{"formula": "Zn2Be3O5", "sg": "Cmc21", "case": "In on Be's site", "xc": "the study of a defect in HSE06 (with r2SCAN+rVV10's lattice and size correction)", "In donor level below the conduction band minimum (HSE06) [eV]": 0.65, "HSE06 acceptor ionisation energy of the defect, measured from the top of the valence band [eV]": 4.73, "HSE06 depth of the defect's deepest level from the nearer band edge [eV]": 0.65}
{"formula": "MgNb2Ir2Zn3", "sg": "I-42d", "xc": "r2SCAN", "incompressibility [GPa]": 183}
{"formula": "Th₂AgYTe₆", "sg": "No. 12", "xc": "r2SCAN+D4", "volume per atom [Å³ per atom]": 37}
{"formula": "W₄Zr₃Hf₃N₆S₈Br₄F₂", "sg": "No. 146", "xc": "r2SCAN", "D_calc [g/cc]": 6.43, "cohesive energy (E_coh) [eV atom⁻¹]": 5.93}
{"formula": "Al₂Ag₃Si₃BO₁₂", "sg": "No. 4", "xc": "HSE06", "magnetization M [μ_B/atom]": 0.0}
{"formula": "Os₂IrO₆(211) surface", "sg": "No. 136", "xc": "r2SCAN", "specific surface energy [J/m²]": 1.9}
{"formula": "chalcopyrite AlCuS₂", "xc": "the study of doping limits (r2SCAN+rVV10, against HSE06's band edges)", "p-type pinning energy relative to the VBM [eV]": -0.29, "n-type dopability limit below the conduction-band minimum (CBM) [eV]": 1.47}
{"formula": "CsTa8Te12", "sg": "P-1", "xc": "r2SCAN+rVV10", "volume per atom [Å³ per atom]": 32}
{"formula": "PbLi₂TeO₆", "sg": "No. 146", "xc": "HSE06", "calculated lowest direct bandgap [eV]": 2.72, "bandgap calculated with spin–orbit coupling (SOC) [eV]": 2.55}
{"formula": "In₂Hg₅Te₈", "sg": "No. 119", "xc": "r2SCAN+rVV10", "magnetization M [μ_B/atom]": 0.0}
{"formula": "Pt₂NiSc₃(213̄2) surface", "sg": "No. 164", "case": "spin-unpolarized", "xc": "r2SCAN", "E_vac − EF [eV]": 3.4}
{"formula": "ZnMg₃O₄", "sg": "No. 186", "xc": "HSE06", "calculated lowest direct bandgap [eV]": 4.50, "D_calc [g/cc]": 3.55, "ΔE vs. competing phases [meV/atom]": 65}
{"formula": "W₉Se₆S₁₁", "sg": "No. 12", "xc": "HSE06", "calculated electronic band gap [eV]": 1.2}
{"formula": "Au₁₂Ag₂Cu₁₉Pd₃", "sg": "No. 12", "xc": "r2SCAN", "volume per atom [Å³ per atom]": 14}
{"formula": "Te₄S₅", "sg": "No. 5", "xc": "r2SCAN+rVV10", "incompressibility [GPa]": 20}
{"formula": "Cs3Cu6Ti2ReTe4Se8", "sg": "P1", "xc": "r2SCAN", "magnetization M [μ_B/atom]": 0.0}
{"formula": "2H-NbTe2", "sg": "P63/mmc", "xc": "r2SCAN+rVV10", "remark": "the magnetic order is undecided", "maximum local moment m_max [Bohr magnetons]": 0.59, "Js [T]": 0.00, "abs((N_↑ − N_↓)/(N_↑ + N_↓)) at EF [%]": 0.00, "energetic preference for ferromagnetism over the lowest-lying alternative ordering [meV per magnetic atom]": -0.8}
{"formula": "AlCrAu₂", "sg": "No. 139", "xc": "r2SCAN", "energetic preference for ferromagnetism over the lowest-lying alternative ordering [meV per magnetic atom]": -59}
{"formula": "Ru₂FeTa₄", "sg": "No. 139", "xc": "r2SCAN", "incompressibility [GPa]": 222}
{"formula": "Rb₅Mn₂O₁₂", "sg": "No. 2", "xc": "r2SCAN", "calculated electronic band gap [eV]": 0.3}
{"formula": "Ga₄Co₃", "sg": "No. 38", "xc": "r2SCAN", "magnetization M [μ_B/atom]": 0.0}
{"formula": "In₆HgCu₆SrO₁₄(123̄2) surface", "sg": "No. 148", "xc": "r2SCAN", "E_vac − E_VBM [eV]": 4.8}
{"formula": "V₂AlSe₄", "sg": "No. 11", "xc": "r2SCAN+rVV10", "volume per atom [Å³ per atom]": 21}
{"formula": "SiSF₂(010) surface", "sg": "No. 38", "xc": "r2SCAN+rVV10", "E_vac − E_VBM [eV]": 7.8}